Calculations on Au(C) in diamond (carbon) (charge -2, spin 1/2, about Cs symmetry, nucleus: Au with 7 C at 1.91 to 2.53 Å, part of the defect, 1.92 Å from the atom with the most spin) with DD-PBE0 on HSE06 geometries (remark: transition-metal guests' couplings missed their lab check; the orbital term is left out, and may be large) yield an isotropic hyperfine parameter a for ¹⁹⁷Au of -40.2 MHz and a ¹⁹⁷Au hyperfine anisotropy parameter (A∥ − a_iso)/2 of 37.7 MHz.
Calculations on Au(Sn) in rutile tin dioxide (space group P4_2/mnm) (charge -1, spin 1, about D2h symmetry, nucleus: Au with 6 O at 2.13 to 2.16 Å, part of the defect and with the most spin) with r2SCAN on HSE06 geometries (remark: transition-metal guests' couplings missed their lab check; the ground state is unsure; the orbital term is left out, and may be large) yield an isotropic hyperfine parameter a for ¹⁹⁷Au of -123 MHz and a ¹⁹⁷Au hyperfine anisotropy parameter (A∥ − a_iso)/2 of -1.96 MHz.
With DFT-HSE06, we obtain for Au(Mg) in rock-salt magnesium oxide (charge +2, spin 1/2, about D4h symmetry, nucleus: Au with 6 O at 2.02 to 2.21 Å, part of the defect and with the most spin) (remark: transition-metal guests' couplings missed their lab check; the orbital term is left out, and may be large) an isotropic hyperfine parameter a for ¹⁹⁷Au of -73.2 MHz and a ¹⁹⁷Au hyperfine anisotropy parameter (A∥ − a_iso)/2 of 17.3 MHz.